Crystal, Symmetry, Theory, Remark, Energy of formation [eV/atom]
Zr6ScGa2C3, C2/m, LDA, doubtful: it includes the strain energy of another functional's geometry, -0.62
InGa3Al2N6, Pmm2, r2SCAN+D4+SOC, doubtful: it includes the strain energy of another functional's geometry, -0.90
Si10GeC, Cm, HSE06, -, 0.15
In3Ga3SeS2Te3, P1, HSE06+D3(BJ), -, -0.49
CaAu5, F-43m, r2SCAN, -, -0.44
YPd5Si, P4/mmm, LDA+SOC, doubtful: it includes the strain energy of another functional's geometry, -0.83
Zn2GeO4, I-42m, LDA, doubtful: it includes the strain energy of another functional's geometry, -1.76
SrRhFeB2, I-4m2, PBEsol, -, -0.34
NbAuAl, P63/mmc, HSE06, doubtful: it includes the strain energy of another functional's geometry, -0.33
Ta3Nb2Mo, Cmmm, r2SCAN+SOC, -, -0.07
Pd3InSnSe2, R-3m, LDA, -, -0.44
Hf2TiTe6, C2/m, rev-vdW-DF2, -, -0.82
NiCN2, R-3m, HSE06, -, -0.08
ZrTa2C, Cmmm, r2SCAN, -, -0.51
Ba2Ag3Ga, Pmm2, MACE-MPA-0 (machine-learned potential), -, -0.31
CdGaAsSe, R3m, LDA, -, -0.40